First-principles data

According to HSE06, interstitial Al in wurtzite GaN (P63mc) (charge +1) (remark: rough, as an atom is too loosely held to be harmonic) has a stretching force constant between Al and N (the 3 nearest N) of 7.6 eV/Å², a stretching force constant between Al and N (the 4th nearest N) of 2.8 eV/Å² and a stretching force constant between Al and Ga (the nearest Ga) of 14.7 eV/Å².